## Nb2Ni in I4/mcm, tetragonal
PBEsol results
near-Fermi-level density of states (DOS, window half-width ≈ 0.4 eV): 1.057 states/eV per atom
modulus of rigidity (Hill average): 65.41 GPa
Hill-averaged Young's modulus: 177.6 GPa
elastic constant C11: 297.4 GPa
elastic constant C12: 180.9 GPa
elastic constant C13: 145.9 GPa